Simulation summary

Within PBEsol ΔSCF on r²SCAN+rVV10 geometries, a surface O atom (bonded to Ir, and to C and Al of the adsorbate; 0.9 Å above the adsorbate-free surface's top heavy atom) beside reacted AlMe2(OiPr) (split into C4H10AlO (on Ir and O) and CH3 (on O)) on Ir(111)-(2×2)-O (θ = 1/4, fcc sites) (at a coverage of 0.98/nm²) (remark: its lab check passed, but had no case like this; other products may be lower) is found to have an O 1s binding energy (referenced to the Fermi level, calibrated to one measured line) of 531.27 eV.

The reaction Et* → CH2=CH2* + H* (ligand's decomposition on a metal; following C2H6 → Et* + H) on Ru(0001) surface, no adsorbates or surface termination groups (cell cross-section 1.01 nm² parallel to the surface) was studied in rev-vdW-DF2//r²SCAN+rVV10 (remark: not checked against measurements), where its reaction energy, E(products) − E(reactants) equals -0.21 eV and its best-site reaction energy to the product, among the sites sampled equals -0.41 eV.

Within LAK ΔSCF on r²SCAN geometries, an O atom (neighbours In at 2.01 Å (which has 5 O), In at 2.08 Å (5 O), In at 2.09 Å (6 O)) in amorphous In-Zn oxide (In:Zn = 5:1) (defect-free, quenched sample 1) (remark: not checked against measurements; a learned potential made the glass) is found to have an O 1s core-level shift (CLS) from the mean O binding energy in the pristine film of 0.33 eV.

B on Si's site next to N on O's site in alpha-quartz SiO2 (P3221) (charge -1, spin 1/2, about C1 symmetry, nucleus: Si with 3 O at 1.63 Å and 1 N at 1.69 Å, 1.69 Å from the atom with the most spin) was studied in PBEsol on HSE06 geometries (remark: the isotropic part lacks core polarization), where its isotropic hyperfine constant a(²⁹Si) equals 40.5 MHz and its ²⁹Si anisotropic hyperfine parameter b (with A∥ = a + 2b) equals -2.17 MHz.

Within RPBE at r²SCAN's lattice, the Te_Si–N_i pair in Si (charge +1, Cs symmetry, local vibrational mode: the 2nd highest of 3) is found to have a harmonic wavenumber for a supercell of 64 lattice sites with single-k-point sampling of 672 cm⁻¹.

The reaction Si-H + H2O → Si-OH + H2 of one molecule with one Si-H bond in amorphous hydrogenated silicon carbonitride (a-SiCN:H) containing 21 at.% hydrogen (Si46N32C26H28 model) (at one 1.49 Å Si–H bond selected for a low transition-state energy, attacked Si coordinated by 1 H, 1 N and 2 C, leaving H by 1 Si) was studied in r²SCAN+rVV10 (remark: this method missed its lab check on reaction energies; the glass is a bond-switching model; this glass's gap and easiest reactions may be those of defects), where its reaction energy (relative to the gas-phase molecule and pristine glass, by-product in the gas phase, negative if exothermic) equals -1.06 eV.

Within HSE06 on r²SCAN geometries, an O atom (bonded to 3 Ga; 3.87 Å from the defect) at interstitial H (charge -1; as H on metal; nearest metals Ga at 1.5 Å, Ga at 2.1 Å, In at 2.8 Å, Ga at 2.8 Å and In at 2.9 Å) in In-Ga-O in the amorphous phase (In:Ga at. ratio 1:2) (remark: such values missed their lab check; a learned potential made the glass; usually not the lowest form at this charge) is found to have a nuclear quadrupole coupling constant C_Q of ¹⁷O of 5.79 MHz.

Within r²SCAN+rVV10//rev-vdW-DF2, the surface reaction CH2CHCH_ads → C2H2_ads + CH2_ads on CoSi2(111), Si termination (remark: the same calculation in rev-vdW-DF2 missed its lab check) is found to have an intrinsic activation energy of the surface step, from the adsorbed reactant of 0.92 eV.

Ag on Si's site in 3C-SiC (F-43m) (neutral, 3 unpaired electrons, 1e20 defects/cm³) was studied in PBEsol (partly with r²SCAN force constants) + T-matrix and Boltzmann transport (remark: the same calculation in r2SCAN missed its lab check; leaves out scattering by the defect's spin or reorientation; may not be converged in the phonon mesh; from a small supercell, whose images affect the defect strongly), where its phonon heat conductivity at a temperature of 200 K equals 246 W m⁻¹ K⁻¹, its phonon heat conductivity at a temperature of 400 K equals 152 W m⁻¹ K⁻¹ and its phonon heat conductivity at a temperature of 600 K equals 111 W m⁻¹ K⁻¹.

A Ga atom (bonded to 4 O; 2.89 Å from the defect) at an O vacancy holding one H (charge +1; as H on metal; the missing O was bonded to 2 In and 1 Ga; nearest metals In at 2.0 Å, In at 2.2 Å, Ga at 2.9 Å, Ga at 3.1 Å and Zn at 3.2 Å) in low-density amorphous InGaZnO4 (5.53 g/cm³) was studied in HSE06 on r²SCAN geometries (remark: such values missed their lab check; a learned potential made the glass), where its ⁷¹Ga quadrupolar coupling constant C_Q equals 15.3 MHz.

A Fe_Ba center in rhombohedral TiBaO3 (No. 160) was studied in HSE06 hybrid DFT (remark: this method missed its lab check on levels), where its zero-phonon line energy E_ZPL for capture of a hole by the defect with charge 0 equals 2.21 eV, its relaxation energy for hole capture in charge state 0 equals 1.75 eV, its average phonon energy ⟨ħω⟩ for hole trapping at a defect of charge 0 equals 45 meV, its lower bound on the Huang–Rhys factor S for hole capture in charge state 0 equals 38.7 and its classical activation energy for non-radiative capture of a hole by the defect with charge 0 equals 0.03 eV.

the gas-phase ion-pair formation e⁻ + ZnH(OiPr) → ZnH⁻ + OiPr⁺ (rearranged) + e⁻ was studied in B2GP-PLYP-D3(BJ)//ωB97X-D3(BJ) (remark: not checked against measurements), where its thermodynamic energy threshold E_thr at 0 K equals 8.73 eV.

m-HfO2(001) with 7.6 bridging OH nm⁻², after Br substitution of 0.9 OH nm⁻² (simulation cell with a 1.05 nm² cross-section parallel to the surface) was studied in r²SCAN+rVV10, where its number of back bonds broken in the simulation cell equals 0.0.

A Pt_Ga center in GaN (gallium nitride) was studied in HSE06 hybrid DFT, where its zero-phonon transition energy for electron capture by the q = +1 defect equals 2.24 eV, its Franck-Condon shift dFC for capture of an electron by a center of charge +1 equals 0.56 eV, its average phonon energy ⟨ħω⟩ for electron trapping at a defect of charge +1 equals 75 meV, its lower-bound Huang-Rhys factor for capture of an electron by the defect with charge +1 equals 7.5, its classical electron capture barrier for charge state +1 equals 1.25 eV and its free-to-bound emission peak (radiative electron capture, initial q = +1) equals 1.68 eV.

Within optB88-vdW//rev-vdW-DF2, AlH2Cp adsorbed on Al-terminated Al3Ti(110) (remark: the same calculation in rev-vdW-DF2 missed its lab check) is found to have a formation energy (against AlH2Cp(g)) of -2.19 eV and a formation energy w.r.t. Al(s) + CH4(g) + H2(g) of 4.22 eV.

Within rev-vdW-DF2 with HSE06 band edges, a Zn_i center in alpha-Ga2O3 (No. 167) (atoms exchanged with reservoirs of the pure elements) (remark: a lower state may be missing; not checked against measurements) is found to have an energy of defect formation with the Fermi level at the gap centre of 0.88 eV and a favoured charge state with the Fermi energy at the middle of the band gap of 2 e.